Calculated properties

- layered hexagonal (held flat) Al0.67Sc0.33N with La on 4.17% of the cation sites, stress-free, one quasi-random Al30Sc16La2N48 cell: DFT (LDA) (remark: not checked against measurements) energy relative to the wurtzite phase 86.4 meV per formula unit
- a-TiO2 with an OH site density of 4.1 sites/nm², reaction Hf(NO3)4 → Hf(NO3)3* + NO3*, 1.46 nm² supercell: HSE06-D3(BJ)//r2SCAN+rVV10 (remark: r2SCAN+rVV10 missed its lab check on barriers; a lower path may exist; one patch of a glass that a learned potential made) ETS − EIS, with the adsorbed state as initial state (IS) 0.83 eV, apparent barrier (transition state vs. separated reactants) -0.90 eV
- wurtzite GaN doped with 4.17% Sc on the cation sites, fully relaxed Ga46Sc2N48 supercell, one special quasi-random structure: hybrid DFT (HSE06) (remark: this method missed its lab check) calculated band-gap energy (counting any defect levels) 3.3 eV
- Ag atom at the [1-210]-axis symmetric tilt grain boundary on the (10-12) plane of hcp Ru, 1 solute atom per 0.69 nm²: RPBE (remark: the same calculation in r2SCAN missed its lab check) energy change on moving the solute from a substitutional site in bulk Ru to the most stable segregation site -0.62 eV
- gas-phase reaction WOCl4(SMe2) → WOCl4 + Me2S: ωB97M(2)//PBE0-D3(BJ) (remark: this method missed its lab check) bond dissociation enthalpy at 298 K 76.9 kJ/mol
- one magnesium atom replacing aluminum in the outermost plane of the aluminum-terminated (110) face of gamma-TiAl, indexed on the four-atom unit cell: r2SCAN+rVV10 on rescaled rev-vdW-DF2 geometries (remark: the same calculation in rev-vdW-DF2 missed its lab check on pure metals; the slab may have a lower magnetic state) substitutional energy of Mg at the Al site (μ_Mg and μ_Al from the pure solids) 0.24 eV, energy change on moving the impurity to this site from an equivalent site 5.5 Å below the surface -1.25 eV
- the reaction CH2CC* → CHCC* + H* on Al-terminated θ-CuAl2(001): rev-vdW-DF2 (remark: this method missed its lab check; the surface itself rearranges) reaction barrier measured from the adsorbed reactant 1.55 eV
- transfer of one hydrogen atom from adsorbed Mo(NH)(PF3) to the Mo/N-terminated β-Mo2N(001) surface to leave adsorbed MoN(PF3): r2SCAN+rVV10//rev-vdW-DF2 (remark: this method puts whole depositions too far uphill) reaction energy at infinite separation of the adsorbed species 0.43 eV